First-principles data

CsSn2Br5(110) (No. 140) | r2SCAN+rVV10 | adsorption energy of CO calculated with this run's functional: -0.236 eV | internal bond length r of CO(ads): 1.125 Å
Rb2HfF6(0001) (No. 164) | r²SCAN | adsorption energy of CO calculated with this run's functional: -0.142 eV | internal bond length r of CO(ads): 1.126 Å
Li3GdBr6(10-1) (No. 5) | r2SCAN+rVV10 | adsorption energy of CO calculated with this run's functional: -0.449 eV | internal bond length r of CO(ads): 1.122 Å